Calculated properties

According to LAK on r2SCAN geometries, the metal with the most spin at interstitial H (charge 0; with a neutral H atom or a hole on O) in amorphous In-Ga-Zn-O (In:Ga:Zn = 1:3:6) (remark: a learned potential made the glass; the isotropic part lacks core polarization; such forms are almost never the stable ones; some sites aren't minima in HSE06; most sites ionize in HSE06) has an isotropic ⁶⁷Zn hyperfine coupling (mean over 10 sites where that is Zn) of -45.0 MHz, an isotropic ⁶⁷Zn hyperfine coupling (lowest of 10 sites where that is Zn) of -59.0 MHz, an isotropic ⁶⁷Zn hyperfine coupling (highest of 10 sites where that is Zn) of -19.0 MHz, a scatter (1σ) of the isotropic ⁶⁷Zn hyperfine coupling (over 10 sites where that is Zn) of 14 MHz, an isotropic ⁶⁷Zn hyperfine coupling (mean over the 3 sites where it's bonded to 3 O and 1 H) of -47.0 MHz and an isotropic ⁶⁷Zn hyperfine coupling (mean over the 5 sites where it's bonded to 4 O and 1 H) of -52.0 MHz.